Calculations on Sn2GeRuS4 (P1) with r2SCAN yield a mass density of 5.18 g/cm³, a ΔE vs. competing phases of 39 meV atom⁻¹ and a cohesive energy of 4.03 eV atom⁻¹.